Calculated properties

a collision-limit estimate on ωB97M-V//PBE0-D3(BJ) gives the gas-phase reaction Pt(CO)3(PF3) → Pt(CO)2(PF3) + CO (remark: not checked against measurements) a log10 of an upper bound on the high-pressure rate constant in s⁻¹ (200 °C) of 12.4.
HSE06 on r²SCAN geometries gives an In atom (neighbours O at 2.08, 2.10, 2.19, 2.19 and 2.20 Å; nearest metal Ga at 3.08 Å; 1.92 Å from the defect) at an O vacancy (charge +2; the missing O was bonded to 3 In; nearest metals In at 1.9 Å, In at 2.2 Å, In at 2.6 Å, In at 3.5 Å and In at 3.7 Å) in amorphous InGaZnO_x (In/Ga/Zn molar ratio 10/1/1) (remark: such values missed their lab check, which had only other elements; a learned potential made the glass; the structure isn't a minimum in HSE06; includes a lasting rearrangement of the glass) a quadrupole coupling C_Q of ¹¹⁵In of -306 MHz and a field-gradient asymmetry η of 0.60.
HSE06 on r²SCAN geometries gives an O atom (bonded to 1 In, 1 Ga and 1 Zn at 1.87 to 2.07 Å) in a-InGaZnO4 model prepared by cooling at 270 K/ps (pristine, quenched model 4) (remark: such values missed their lab check; a learned potential made the glass) a quadrupole coupling C_Q of ¹⁷O of 5.83 MHz.
r²SCAN predicts that P substituting for Si in β-trisilicon tetranitride (net spin moment: 0 μB for charge +1, 1 μB for charge 0) (remark: one charge is never the lowest (negative U); such energies were too low in their lab check) has a vertical photoionization energy (electron release from charge 0) of 2.93 eV and a vertical emission energy if radiative (hole capture at charge 0) of 2.06 eV.
harmonic transition-state theory on rev-vdW-DF2 predicts that the reaction Ir(acac)3* → Ir(CH3C(O)CC(CH3)O)(acac)2* + H* on Ir(111) (acac: acetylacetonate) (remark: this method missed its lab check on barriers) has a log10 of the forward rate constant in s⁻¹ (200 °C) of 9.5, a log10 of the forward rate constant in s⁻¹ (300 °C) of 10.2, a log10 of the forward rate constant in s⁻¹ (400 °C) of 10.7, a log10 of the backward rate constant in s⁻¹ (300 °C, per site at unit coverages) of 1.2 and a log10 of the reaction probability per collision from the gas (300 °C) of 0.0.
PBE0-D3(BJ)/SMD//B3LYP-D4 predicts that HF2⁻-induced rupture of the Si–Cl bond of SiCl(OH)2-Cl in aqueous media (extra explicit waters: 3, etchant: 1 M, mechanism: associative) (remark: this method missed its lab check; the change with temperature is unreliable) has a log10 of the Eyring rate per bond in s⁻¹ (80 °C, 1 mol/L of etchant) of 5.9.
r²SCAN gives a CuInP2S6-type monolayer of CuInP2S6 (at -2% biaxial strain, in a form with no polar shift, on the polar form's lattice) (remark: not checked against measurements) an energy relative to the polar form of 238.05 meV per 10-atom cell.
rev-vdW-DF2 gives subsurface interstitial N under the Si-terminated C54-TiSi2(111) surface (axes a < b < c, the most weakly bound atom of an adsorbed layer of 4.4 N atoms/nm² (3 per cell), with the others left on the surface, most stable site up to 2.15 Å deep) (remark: the clean surface is partly reconstructed) a height of N above the clean surface's top atoms of -0.87 Å, a distance from N to the nearest Si of 1.81 Å, a distance from N to the nearest Ti of 1.91 Å, a distance from N to the nearest other N of the layer of 2.60 Å and a Bader charge of N of -1.93 e.
scalar-relativistic r²SCAN predicts that an isolated pair of neutral Se and Sr atoms (lowest electronic state found, spin-unrestricted) (remark: spin-contaminated, so the true ground state's may differ) has a net number of unpaired spins (0.4 Å apart) of 0.00.
r²SCAN+rVV10 gives methylsilane adsorbed on chlorine-passivated Si0.5Ge0.5(100)-(2×1) surface with a single Cl on every dimer atom (supercell area of 1.22 nm²) (remark: not checked against measurements; one random arrangement of the alloy) a molecular adsorption energy (negative if bound) of -0.20 eV.
ωB97X-D3(BJ) gives gaseous NbCl3 (name: niobium trichloride) a harmonic wavenumber (mode 1 of 6 in ascending order) of 38 cm-1, a harmonic wavenumber (mode 2 of 6 in ascending order) of 71 cm-1, a harmonic wavenumber (mode 3 of 6 in ascending order) of 102 cm-1, a harmonic wavenumber (mode 4 of 6 in ascending order) of 384 cm-1, a harmonic wavenumber (mode 5 of 6 in ascending order) of 389 cm-1 and a harmonic wavenumber (mode 6 of 6 in ascending order) of 458 cm-1.
B2GP-PLYP-D3(BJ)//ωB97X-D3(BJ) predicts that dissociative electron attachment to gas-phase ClO2F yielding ClO2⁻ + F (remark: not checked against measurements) has a thermochemical threshold energy at 0 K of -0.03 eV.
r²SCAN gives a free-standing 0.96 nm diameter [0001] nanowire of MoP (P-6m2) (16 atoms per repeat, as Mo8P8, 300 K, current along the wire, by projection on atomic spheres) (remark: magnetic here, unlike the bulk, perhaps spuriously; functionals differ widely on its moments) a share of the ballistic conductance (on the undercoordinated atoms) of 65.0 %.
HSE06 on r²SCAN geometries gives an O atom (bonded to 2 In and 1 Ga at 1.91 to 2.19 Å) in indium gallium oxide (amorphous, 2 In per 1 Ga) (pristine, quenched model 1) (remark: such values missed their lab check; a learned potential made the glass) a quadrupole coupling C_Q of ¹⁷O of 4.75 MHz.
HSE06 on r²SCAN+rVV10 geometries gives non-polar orthorhombic (Pbcn) Hf0.5Zr0.5O2 with Lu on 12.5% of the cation sites and Ta on 12.5% of the cation sites (stress-free, one quasi-random Hf12Zr12Lu4Ta4O64 cell) (remark: not checked against measurements) a theoretical band gap (counting any defect levels) of 5.77 eV.
transition-state theory on rev-vdW-DF2//r²SCAN+rVV10 predicts that trichloro(cyclopentadienyl)hafnium adsorbed on a full inhibitor layer of acetylacetone (enol) (bound by Hacac → C5H7O2* + ½ H2; 2.7 per nm²) on clean Cu(111) (1.48 nm² slab cell, gas phase at 10 Pa) (remark: not checked against measurements; it binds more strongly between the inhibitors; rates may be too high at low temperature; the inhibitors move aside, over an unknown barrier; with estimated vibrations) has a log10 of the equilibrium fractional coverage by the intact molecule, ignoring reactions (250 °C) of -9.2.
r²SCAN+rVV10 gives tetrakis(dimethylamido)hafnium adsorbed on a full inhibitor layer of aniline (bound by aniline → C6H6N* + ½ H2; 2.0 per nm²), less one molecule per cell, on clean Co(0001) (supercell area of 1.47 nm²) (remark: it binds more strongly between the inhibitors) a shortest distance from the molecule's H to the surface's Co of 2.33 Å, a height of the precursor's Hf above the undisturbed layer's top heavy atom of 2.5 Å and a net Bader charge of the adsorbed molecule of -0.06 e.
ωB97M-V without VV10//ωB97X-D3(BJ) predicts that gaseous SiMeF3 (name: trifluoro(methyl)silane) (remark: not checked against measurements) has a mean static electronic polarizability of 5.30 Å³.
ωB97X-D3(BJ) gives the gas-phase reaction Al(CH3CH(CH3)O)(CH3)2 + Si(OH)(CH3)(OSiH3)2 → Al(OSi(CH3)(OSiH3)2)(CH3CH(CH3)O)(CH3) + CH4 (second reactant: a molecular model of a silanol beside a methyl; surface modeled: a low-k organosilicate) a Al-C distance (reacting bond in the first reactant) of 1.95 Å, a Al-C Mayer bond order (reacting bond in the first reactant) of 1.08, a Hirshfeld charge on the Al in the first reactant of 0.61 e, a H-O distance (reacting bond in the second reactant) of 0.96 Å and a H-O Mayer bond order (reacting bond in the second reactant) of 0.93.
ωB97M-V with measured sublimation enthalpies and rev-vdW-DF2's formation energy of the solid gives the reaction 3/2 [RhCl3]2(g) + 17/6 Si3H8(g) → Rh3Si4(s) + 9/2 SiCl2(g) + 34/3 H2(g) (remark: this method missed its lab check) a reaction enthalpy at 298 K of -14.79 eV.
PBE0-D3(BJ) gives gaseous Sr(NEtMe)2 a Sr-N distance (centre to ligand) of 2.303 Å, an intrinsic atomic orbital charge on the central Sr of 1.84 e and a Bader charge on the central Sr of 1.56 e.
ωB97M-V//ωB97X-D3(BJ) gives the gas-phase dissociation WO2(NEtMe)2⁺ → WO2(NEtMe) + NEtMe⁺ (rearranged) (remark: not checked against measurements) a dissociation energy at 0 K of 0.93 eV.
rev-vdW-DF2//r²SCAN+rVV10 predicts that the reaction O-H* + MoF6 → O-MoF5* + HF on amorphous Ta2O5 with 4.7 OH per nm² (1.27 nm² cell) (remark: r2SCAN+rVV10 missed its lab check on barriers; a lower path may exist; a proton moves first, over the path's highest saddle; one patch of a glass that a learned potential made; the slab has a lower form) has a transition-state energy of a proton's move on adsorption (relative to the separated reactants) of -0.60 eV.
PBE0-D3(BJ)//ωB97X-D3(BJ) predicts that the silylation channel of the gas-phase AlH(CH3)2 + SiH2Cl2 reaction leading to AlH(SiHCl2)(CH3) + CH4 (remark: not checked against measurements) has an activation enthalpy at 298 K (from separated reactants, singlet path) of 98.4 kJ/mol.
B2GP-PLYP-D3(BJ)//ωB97X-D3(BJ) predicts that the gas-phase dissociative electron attachment e⁻ + Te(NH2)(NEtMe) → Te(NH2) + NEtMe⁻ (remark: not checked against measurements) has a thermochemical threshold energy at 0 K of 1.28 eV.
RPBE//rev-vdW-DF2 gives the reaction Si3H8* + Cl* → SiH3SiH2SiH2* + HCl* on Si-terminated TaSi2(10-12) (remark: not checked against measurements) a reaction energy (each species adsorbed separately) of 0.43 eV.
binary-encounter-Bethe (BEB) theory on Hartree-Fock orbitals with an ωB97M-V threshold predicts that gaseous LaCp3 (name: tris(cyclopentadienyl)lanthanum) (remark: not checked against measurements; its ionization threshold is unsure; Hartree-Fock's electronic state may differ from DFT's) has a total electron-impact ionization cross section at 50 eV of 35.8 Å², a total electron-impact ionization cross section at 70 eV of 37.7 Å², a total electron-impact ionization cross section at 100 eV of 36.4 Å², a total electron-impact ionization cross section at 200 eV of 28.6 Å², a total electron-impact ionization cross section at 500 eV of 16.7 Å² and a total electron-impact ionization cross section at 1000 eV of 10.1 Å².
RPBE predicts that a lone Nb ad-atom on Ru(0001) (remark: the same calculation in r2SCAN+rVV10 missed its lab check on barriers) has a hopping diffusion barrier in the easiest direction of 0.479 eV.
r²SCAN+rVV10 gives the reaction [C2H3O2]* + Mo(CO)6 → [C2H3O2]Mo(CO)5* + CO at a full inhibitor layer of acetic acid (bound by AcOH + OH* → C2H3O2* + H2O; 3.4 per nm²), less one molecule per cell, on amorphous SiO2 surface bearing 4.1 OH groups per nm² (supercell area of 1.45 nm²) (remark: one patch of a glass that a learned potential made; the slab has a lower form) a Bader charge of the reacting O atom at the transition state of -1.25 e, a Bader charge of the reacting Mo atom at the transition state of 1.47 e and a Bader charge of the reacting C atom at the transition state of 1.16 e.
ωB97M-V/C-PCM//B3LYP-D4 gives the aqueous cleavage of the In-O bond of In(OH)2(H2O)-OZn(OH)(H2O)2 (a cluster model of an oxide of In, Ga, Zn or Sn, such as IGZO or ITO) by HCl (3 further explicit waters, etchant at 1 mol/L, its parts already together, a path on which the metal first binds the new group) (remark: this method missed its lab check; the metal has fewer neighbors than in many solids, so may react far more easily than its film; the metal may hold too few waters; ωB97M-V's barriers on metals are below measured ones; forms with a further bridge, which can be much lower, were left out) a Gibbs energy barrier at 25 °C (largest rise from the reactants or any minimum reached first) of 35.6 kJ/mol and a log10 of the Eyring rate per bond in s⁻¹ (25 °C, 1 mol/L of preassociated etchant) of 6.6.
rev-vdW-DF2 predicts that Mo adatom bearing a cyclic CCHCHCHCHCH ligand on Mo(321) (remark: this method missed its lab check) has a formation energy (against Mo(s), CH4(g) and H2(g)) of 4.68 eV.
B2GP-PLYP-D3(BJ)//ωB97X-D3(BJ) predicts that the gas-phase EI fragmentation pathway TiH2Cl2 + e⁻ → TiH2Cl + Cl⁺ + 2e⁻ (remark: not checked against measurements) has a thermochemical threshold energy at 0 K of 17.31 eV.